First-principles data

Calculations on a neutral Al vacancy (site 1 of 4) in GaAl4P4As (Cm) (30-atom cell, from the pure elements) with PBE yield a defect formation energy of 4.96 eV. With PET-OMat-S (machine-learned potential), we obtain for a (111)-oriented surface of cubic Ni3Si (trinickel silicide) (Pm-3m) (4.0-Å-thick slab) an E_surf of 1.83 J/m^2. With PBEsol, we obtain for anatase hafnia(001) (7.8-Å-thick slab) an EA of 2.27 eV. Measurements on HfO2 (phase not stated) find an electron affinity of 2.5 eV. With PBEsol, we obtain for triclinic WMoSi4 (P-1) a lattice constant a of 3.199 Å, a b of 4.517 Å, a unit-cell edge length c of 6.393 Å, a density of 8.138 g/cm3, a mean nearest-neighbour distance of 2.591 Å and an average bond length from Mo to its 10 closest atoms of 2.606 Å.